Computed values

At the DFT (PBEsol) level, Sn_4 cluster on α-cristobalite SiO2(101) functionalized with F at 4.9 per nm² (most favorable adsorption geometry found, cluster unreacted with the surface) (remark: the same calculation in r2SCAN+rVV10 missed its lab check) shows an island binding energy per atom with respect to well-separated adatoms (> 0 if bound) of 2.36 eV, an adatom detachment energy (one atom, final state an isolated adatom) of 3.71 eV and an energy required to break up into separate 2- and 2-atom clusters on the surface of 4.24 eV.